Simulation summary

RPBE on rescaled r2SCAN geometries run on hexagonal AlCTa₂ (space group P6₃/mmc, no. 194), V_Ta–N complex, nitrogen with 3 Al and 1 Ta in its coordination shell (remark: not checked against measurements; a site further from the vacancy may bind it more) finished: binding energy of interstitial N to the vacancy (positive if they attract, without zero-point energy) = -0.57 eV, binding energy of interstitial N to the vacancy (positive if they attract, with zero-point energy from r2SCAN) = -0.57 eV